{"compound": "orthorhombic ordered Mg0.5Cd0.5O (010)", "space_group": "Pmmn, orthorhombic", "system": "slab thickness = 4.5 Å", "method": "r2SCAN+D3(BJ)", "surface energy [J/m²]": 1.0}